Task: estimate the LDA result for Cs$_4$Cu$_2$PBi (Amm2).
Answer: electron band mass 0.43 m₀

Task: estimate the MACE-MPA-0 (machine-learned potential) result for Cu$_5$Si (copper silicide) (P$\bar{6}$2m).
Answer: Hill shear modulus 46.29 GPa, aggregate Young's modulus Y (VRH) 125.5 GPa, C11 202.7 GPa, C12 127.7 GPa, C13 99.07 GPa and C33 246.8 GPa

Q: What does r2SCAN give for TiCu5As (P4/mmm)?
A: The mass density is 7.490 g/cm³, the mean nearest-neighbour distance is 2.529 Å, the unit cell dimension a is 3.745 Å, the cell parameter along the c axis is 6.965 Å and the Cu-site bond distance averaged over the first neighbor shell is 2.613 Å.

Task: estimate the r2SCAN+SOC result for BaSrAu$_3$Ge$_4$As (Pmm2).
Answer: formation enthalpy -0.49 eV/atom

Task: estimate the HSE06 result for Sn$_4$Hg$_2$S$_3$Te$_3$ (Pm) (at 2 GPa).
Answer: unit cell dimension a 7.458 Å, lattice parameter b 4.317 Å, cell parameter along the c axis 10.88 Å, mass density 6.590 g/cm³, mean nearest-neighbour distance 2.689 Å and minimum distance from Hg to its nearest neighbors 2.489 Å

Q: What does r2SCAN give for SnSi$_7$C$_2$Ge$_6$ (R3m) (+1.6% biaxial strain in the (0001) plane)?
A: The unit cell dimension a is 3.845 Å, the cell parameter along the c axis is 73.97 Å, the mass density is 4.077 g/cm³, the mean nearest-neighbour distance is 2.244 Å, the minimum distance from Ge to its nearest neighbors is 2.367 Å and the largest Ge–ligand distance in the first coordination shell is 2.646 Å.

Q: What does SOGGA give for HfCoC2 (P4/nmm)?
A: The optical reflectivity at a wavelength of 589 nm is 50.14 %, the real part of the complex refractive index at 589 nm is 3.416, the imaginary part of the refractive index at 589 nm is 2.811, the real part of the complex refractive index at 193 nm is 1.902 and the imaginary part of the refractive index at 193 nm is 2.235.

Q: What does PBEsol give for B$_2$PSb (I$\bar{4}$2d) (on the lattice of B2PAs)?
A: The B$_0$ is 225 GPa.

Q: What does r2SCAN+D3(BJ) give for CO (Pnma) (at 2 GPa)?
A: The average volume per atom is 15.6 Å3/atom.

Task: estimate the BLYP result for the Ta-Ti-W compound Ta$_3$Ti$_2$W$_3$ (Immm) (-0.8% uniaxial strain along [001]).
Answer: electronic DOS in a window of about ±0.2 eV centered on the Fermi energy 1.086 states/eV per atom

Q: What does HSE06 give for Ni$_6$SiSb (P4/mmm)?
A: The electronic DOS in a window of about ±0.2 eV centered on the Fermi energy is 0.293 states/eV per atom.

Q: What does HSE06 give for Sr3Rh7Cu2 (R-3m)?
A: The average volume per atom is 17.7 Å3/atom.